Computed values

Calculations on ReHfSe4 (P2/m) with PBE+D3(BJ) yield a ρ_calc of 9.026 g/cm^3, a mean nearest-neighbour (NN) spacing of 2.569 Å, an a of 5.941 Å, a b of 3.457 Å, a c lattice constant of 6.096 Å and an angle β between the conventional lattice vectors a and c of 90.50 deg.